interstitial H near the interface of amorphous SiO2 on amorphous InGaZnO4 (model 2), 2.0 Å deep in the amorphous SiO2 measured from interface #2, number of bonds: 1 to O for charge +1 e, 1 to Ga and 1 to In for charge -1 e by hybrid DFT (HSE06) (remark: one site in one model; one charge is only metastable; its depth differs with its charge; this method missed its lab check) => transition level above valence band of amorphous InGaZnO4 (+1/-1) 3.44 eV, transition level below conduction band of amorphous InGaZnO4 (+1/-1) -0.82 eV, transition level above valence band of amorphous SiO2 (+1/-1) 4.28 eV, transition level below conduction band of amorphous SiO2 (+1/-1) 3.19 eV
C on O's site near the interface of amorphous Al2O3 on amorphous InGaZnO4, 1.2 Å into the amorphous InGaZnO4 from interface 1 by DFT (r2SCAN) (remark: one site in one model; one charge is only metastable; the glass itself may hold the carrier; includes a wider rearrangement of the stack; the same calculation in HSE06 missed its lab check) => transition level above valence band of amorphous InGaZnO4 (+4/0) 2.12 eV, transition level above valence band of amorphous InGaZnO4 (+3/+2) 1.68 eV, transition level above valence band of amorphous InGaZnO4 (+2/+1) 1.71 eV, transition level above valence band of amorphous InGaZnO4 (+1/0) 1.92 eV
O vacancy in the vicinity of the a-InGaZnO4/a-HfO2 interface, d = 6.5 Å from interface 2 into a-InGaZnO4, first shell 1 Ga / 1 In / 1 Zn by HISS (remark: one site in one model; a metastable level in HSE06; the glass itself may hold the carrier; a nearby site is lower; a lower state of another sort isn't counted; a lower structure may be missing; the same calculation in HSE06 missed its lab check) => transition level above valence band of amorphous InGaZnO4 (+2/+1) 3.40 eV